Computed values

crystal & system & method & remark & result \\
\hline
GaAlAs2 (P-4m2) with Mg on 6.25% of the Ga sites (6.8×10²⁰ cm⁻³) & ordered alloy, periodic array of neutral dopants, at the undoped r2SCAN lattice, no spin-orbit coupling & TASK on r2SCAN geometries & not checked against measurements & energy of the conduction valley at Γ relative to the band edge (undoped host) 0.160 eV; change on doping in the energy of the conduction valley at Γ relative to the band edge 0.043 eV; energy of the conduction valley at 0.94 of the way from Γ to M relative to the band edge (undoped host) 0.352 eV; change on doping in the energy of the conduction valley at 0.94 of the way from Γ to M relative to the band edge 0.004 eV \\
GaAlAs2 (P-4m2) at a substitutional C doping level of 1.4×10²¹/cm³ (12.5% of Al positions) & chemically ordered alloy, periodic neutral impurities, r2SCAN lattice of the undoped host, spin-orbit coupling neglected & r2SCAN & not checked against measurements & energy of the conduction valley at Γ relative to the band edge (undoped host) 0.074 eV; energy of the conduction valley at 0.94 of the way from Γ to M relative to the band edge (undoped host) 0.303 eV; change on doping in the energy of the conduction valley at 0.94 of the way from Γ to M relative to the band edge 0.048 eV \\